r2SCAN+rVV10 predicts that Si:Hf₀.₅Zr₀.₅O₂, monoclinic P21/c, with Si on 6.25% of cation sites and uncompensated V_O on 1.56% of O sites (fully relaxed, single Hf₁₅Zr₁₅Si₂O₆₃ SQS) has an O effective coordination number of 3.1 and a mean interatomic distance from O to its bonded neighbors of 2.086 angstrom.
r2SCAN+rVV10 predicts that zinc blende AlN with Mg on 4.17% of the cation sites and O on 4.17% of the anion sites (stress-free, one quasi-random Al46Mg2N46O2 cell) has an O effective coordination number of 3.8 and a mean interatomic distance from O to its bonded neighbors of 1.925 angstrom.
r2SCAN+rVV10 gives tetragonal (P42/nmc) Hf0.5Zr0.5O2 with Ti on 6.25% of the cation sites (clamped to the polar phase's (001) plane at -3% biaxial strain, in its own lowest orientation, one quasi-random Hf15Zr15Ti2O64 cell) (remark: the tetragonal cell is distorted, and is tetragonal only on average) an O effective coordination number of 3.1 and a mean interatomic distance from O to its bonded neighbors of 2.099 angstrom.
r2SCAN+rVV10 predicts that antipolar o-Hf₀.₅Zr₀.₅O₂ (Pbca) with 6.25% Sc cation substitution compensated by 1.56% vacancies on the O sublattice (epitaxial constraint: polar phase (001), biaxial strain +1%, orientation of lowest energy for this phase, 1 SQS, Hf₁₅Zr₁₅Sc₂O₆₃) has an O effective coordination number of 3.4 and a mean interatomic distance from O to its bonded neighbors of 2.142 angstrom.